Calculated properties

Crystal, Space group, Functional, Remark, Formation energy [eV per atom], experimental value
Nb4AsP3, Cm, AM05, doubtful: it includes the strain energy of another functional's geometry, -0.99, -
Sc2C, Fd-3m, HSE06, doubtful: it includes the strain energy of another functional's geometry, -0.63, -
CdSn, Pm-3m, HSE06, doubtful: it includes the strain energy of another functional's geometry, 0.16, -
Y2CoZnC, P4/mmm, PBEsol, -, -0.40, -
SrCrO4 (strontium chromate), I41/amd, mBEEF, doubtful: it includes the strain energy of another functional's geometry, -2.53, "SrCrO4 (monoclinic, P21/c): formation enthalpy -1435 kJ/mol"
Li2InAlS2Se2, C2, HSE06, -, -1.19, -
YbLu3Co8, P-4m2, optB88-vdW, doubtful: it includes the strain energy of another functional's geometry, -0.29, -
Hf2PdAg3, P4mm, PET-OMAD-S (machine-learned potential), -, -0.28, -
Zn3AsI3, Pm, r2SCAN, -, -0.65, -
Mg4Pb2Se5S, C2/m, r2SCAN, -, -1.18, -
InAl2NSb2, Imm2, PBEsol, -, -0.20, -
PbSn4SeTe4, I4mm, LDA, -, -0.28, -
Ta2MoC2Si, I4mm, MACE-MPA-0 (machine-learned potential), -, -0.20, -
KCuS, Cmcm, AM05, -, -0.69, -
KBiSSe, R3m, LDA, doubtful: it includes the strain energy of another functional's geometry, -0.84, -
CsKSb2O4, C2, AM05, doubtful: it relaxed to a cell whose proportions differ from the given one's by over 8%, -1.48, -
CdHg2Zn2Se5, R3m, PBEsol, -, -0.43, -
Zr2CrMn2Fe, C2/m, SevenNet-0 (machine-learned potential), -, -0.20, -
TiRuIr6, P4/mmm, PBEsol, -, -0.34, -
Na2CdGeTe2Se2, C2, AM05, doubtful: it includes the strain energy of another functional's geometry, -0.53, -
Cs2RbKCl2F2, P2/m, PBEsol, -, -2.24, -
Ag2ZnSiTe4, I-4, PBEsol, -, -0.13, -
CdSn4Se5, I4/m, PBEsol, -, -0.44, -
BaMg2Cu2, I4/mmm, HSE06, -, -0.04, -